Calculated properties

Q: What does DFT (PBEsol) give for a neutral H interstitial in WCr4 (I4/m) (25-atom cell)?
A: The average DOS within approximately ±0.4 eV of the Fermi level is 0.789 states/eV per atom.

Q: What does hybrid DFT (HSE06) give for the (001) facet of Ti3MoPt (Cmcm) (thickness t = 6.6 Å)?
A: The WF is 4.5 eV.

Q: What does DFT (r2SCAN) give for pyrochlore Lu2Zr2O7?
A: The hole effective mass m_h* harmonically averaged over directions is 1.243 mₑ and the median of the energy distribution of optical transitions is 8.934 eV.

Q: What does DFT (r2SCAN) give for AlVO3 (C2/m)?
A: The cell volume per atom is 10 A^3/atom.

Task: estimate the PET-OMat-S (machine-learned potential) result for a neutral Ta vacancy in SrTaIr (P4/nmm) (24-atom cell, from the pure elements).
Answer: formation energy E_f 2.2 eV

Task: estimate the DFT (r2SCAN) result for the (100) facet of TaRhNiCu (I-4m2) (thickness t = 5.7 Å).
Answer: WF 4.6 eV

Task: estimate the r2SCAN+SOC result for Nb6RhAu (Pm-3).
Answer: average DOS within approximately ±0.4 eV of the Fermi level 0.963 states/eV per atom

Task: estimate the DFT (PBEsol) result for the (110) facet of RuIr4Co3 (P4/mmm) (thickness t = 5.6 Å).
Answer: average DOS within approximately ±0.2 eV of the Fermi level 1.663 states/eV per atom, spin polarization near the Fermi level -14.12 % and maximum site-projected spin moment 1.204 μB